Computed values

Calculations on the reaction Si-Si + H2 → Si-H + H-Si of one molecule with one Si-Si bond in hydrogenated silicon-rich silicon nitride (SRN, a-SiN:H, H atomic fraction 13%) represented by Si₅₂N₅₆H₁₆ (minimum encountered when sampling such bonds) with r2SCAN+rVV10 (remark: this method missed its lab check on reaction energies; the glass is a bond-switching model) yield an energy of the product minus that of the free molecule plus the empty glass of -0.57 eV.
Calculations on HCOOH* → CHOH* + O* on Mo(110) precovered with 1.7 (CH₃)₃CN/nm² (simulation cell of 1.75 nm² in the surface plane) with r2SCAN+rVV10//rev-vdW-DF2 (remark: not checked against measurements) yield a ΔEr (each adsorbed species calculated separately) of -1.32 eV.